detailed balance with unit sticking on r²SCAN+rVV10//rev-vdW-DF2 run on HCOOH adsorbed on Pt(111) (remark: the same calculation in rev-vdW-DF2 missed its lab check on binding energies) finished: log10 of the desorption rate constant in s⁻¹ (200 °C) = 8.0, log10 of the desorption rate constant in s⁻¹ (300 °C) = 9.4, log10 of the desorption rate constant in s⁻¹ (400 °C) = 10.4
detailed balance with unit sticking on optB88-vdW//rev-vdW-DF2 run on Cu(P(CH3)3)(acac) adsorbed on Al/Cu-terminated η2-CuAl(001) (axes b < c < a), acac: acetylacetonate (remark: the same calculation in rev-vdW-DF2 missed its lab check on binding energies) finished: log10 of the desorption rate constant in s⁻¹ (200 °C) = -17.9, log10 of the desorption rate constant in s⁻¹ (300 °C) = -11.5, log10 of the desorption rate constant in s⁻¹ (400 °C) = -7.1
detailed balance with unit sticking on r²SCAN+rVV10//rev-vdW-DF2 run on C2H2 adsorbed on Al-terminated Ni2Al3(10-11) (remark: the same calculation in rev-vdW-DF2 missed its lab check on binding energies) finished: log10 of the desorption rate constant in s⁻¹ (200 °C) = -15.5, log10 of the desorption rate constant in s⁻¹ (300 °C) = -9.8, log10 of the desorption rate constant in s⁻¹ (400 °C) = -5.8
detailed balance with unit sticking on r²SCAN+rVV10//rev-vdW-DF2 run on CH2CNH* on NiSi(010) (Ni/Si termination, cell with b < a < c) (remark: the same calculation in rev-vdW-DF2 missed its lab check on binding energies) finished: log10 of the desorption rate constant in s⁻¹ (200 °C) = -15.2, log10 of the desorption rate constant in s⁻¹ (300 °C) = -9.4, log10 of the desorption rate constant in s⁻¹ (400 °C) = -5.3
detailed balance with unit sticking on r²SCAN+rVV10//rev-vdW-DF2 run on CHCCHCHCCH on the (100) surface of rhodium (remark: the same calculation in rev-vdW-DF2 missed its lab check on binding energies) finished: log10 of the desorption rate constant in s⁻¹ (200 °C) = -57.6, log10 of the desorption rate constant in s⁻¹ (300 °C) = -43.9, log10 of the desorption rate constant in s⁻¹ (400 °C) = -34.3
detailed balance with unit sticking on r²SCAN+rVV10//rev-vdW-DF2 run on AlI(N(CH3)2)2 adsorbed on the Al-terminated (110) surface of D0₂₃ ZrAl3 (remark: the same calculation in rev-vdW-DF2 missed its lab check on binding energies; some starts fell apart, so it may be short-lived) finished: log10 of the desorption rate constant in s⁻¹ (200 °C) = -13.7, log10 of the desorption rate constant in s⁻¹ (300 °C) = -7.9, log10 of the desorption rate constant in s⁻¹ (400 °C) = -3.8
detailed balance with unit sticking on RPBE//rev-vdW-DF2 run on AlH2[CH3C(NCH3)2] adsorbed on Al/Rh-terminated RhAl(110), Me-amd: N,N'-dimethylacetamidinate (remark: the same calculation in rev-vdW-DF2 missed its lab check on binding energies) finished: log10 of the desorption rate constant in s⁻¹ (400 °C) = -1.4
detailed balance with unit sticking on r²SCAN+rVV10//rev-vdW-DF2 run on Al(C2H5)2Cp adsorbed on Al/Ru-terminated RuAl(110) (remark: the same calculation in rev-vdW-DF2 missed its lab check on binding energies; an adsorbate's ring lies on the surface, and has nearly left its metal; the slab's lower magnetic state isn't used) finished: log10 of the desorption rate constant in s⁻¹ (200 °C) = -17.7, log10 of the desorption rate constant in s⁻¹ (300 °C) = -10.9, log10 of the desorption rate constant in s⁻¹ (400 °C) = -6.2
detailed balance with unit sticking on r²SCAN+rVV10//rev-vdW-DF2 run on CO2 adsorbed on Si-terminated HfSi(210) (axes b < c < a) (remark: the same calculation in rev-vdW-DF2 missed its lab check on binding energies) finished: log10 of the desorption rate constant in s⁻¹ (200 °C) = 0.6, log10 of the desorption rate constant in s⁻¹ (300 °C) = 3.3, log10 of the desorption rate constant in s⁻¹ (400 °C) = 5.2
detailed balance with unit sticking on optB88-vdW//rev-vdW-DF2 run on AlH2(iPr-amd) adsorbed on Co(0001), iPr-amd: N,N'-diisopropylacetamidinate (remark: the same calculation in rev-vdW-DF2 missed its lab check on binding energies) finished: log10 of the desorption rate constant in s⁻¹ (300 °C) = 0.9
detailed balance with unit sticking on r²SCAN+rVV10//rev-vdW-DF2 run on CO on Al-terminated NiAl(100) (remark: the same calculation in rev-vdW-DF2 missed its lab check on binding energies) finished: log10 of the desorption rate constant in s⁻¹ (200 °C) = -4.4, log10 of the desorption rate constant in s⁻¹ (300 °C) = -0.7, log10 of the desorption rate constant in s⁻¹ (400 °C) = 1.9
detailed balance with unit sticking on RPBE//rev-vdW-DF2 run on AlH3 on the θ-CuAl2(101) surface terminated by Al and Cu (remark: the same calculation in rev-vdW-DF2 missed its lab check on binding energies) finished: log10 of the desorption rate constant in s⁻¹ (200 °C) = 4.6, log10 of the desorption rate constant in s⁻¹ (300 °C) = 6.7, log10 of the desorption rate constant in s⁻¹ (400 °C) = 8.0